amorphous Ga-Zn mixed oxide with a molar Ga-to-Zn ratio of 1:2, O atom (bonded to 1 Ga and 2 Zn; 3.15 Å from the defect) at interstitial H (charge -1; as H on metal; nearest metals Zn at 1.7 Å, Ga at 1.8 Å, Ga at 2.7 Å, Zn at 2.8 Å and Zn at 3.0 Å)
functional: HSE06 on r2SCAN geometries
remark: such values missed their lab check; a learned potential made the glass; usually not the lowest form at this charge; includes a lasting rearrangement of the glass
nuclear quadrupole coupling constant C_Q of ¹⁷O: 5.53 MHz

Ge/TaC(100) (single adatom, bare surface)
functional: transition-state theory on r2SCAN+rVV10
remark: this method missed its lab check on barriers
single-path hopping rate in the most favourable direction at 25 °C: 360 s⁻¹
single-path hopping rate in the most favourable direction at 100 °C: 31000 s⁻¹
single-path hopping rate in the most favourable direction at 250 °C: 4.8e+06 s⁻¹
single-path hopping rate in the most favourable direction at 400 °C: 7.9e+07 s⁻¹

In-Ga-Zn oxide (amorphous, 5:1:6 metal atomic ratio), O atom (bonded to 1 In and 3 Zn; 3.25 Å from the defect) at interstitial H (charge +1; as a hydroxyl; nearest metals In at 2.4 Å, Zn at 2.5 Å, In at 2.6 Å, In at 2.7 Å and In at 3.0 Å)
functional: HSE06 on r2SCAN geometries
remark: such values missed their lab check; a learned potential made the glass
nuclear quadrupole coupling constant C_Q of ¹⁷O: 2.49 MHz

monoclinic ZrO2 (space group P21/c), Cl on O's site next to Hf on Zr's site, charge +1, on the O site with 3 Zr at 2.05 to 2.16 Å, atom: Cl with 1 Hf at 2.42 Å, 4 Zr at 2.43 to 3.30 Å and 9 O at 2.65 to 3.07 Å, part of the defect
functional: PBEsol ΔSCF on r2SCAN geometries
remark: such values missed their lab check, which had only other elements
Cl 2p core-level binding energy shift relative to substitutional Cl on the O site in charge state +1: 0.04 eV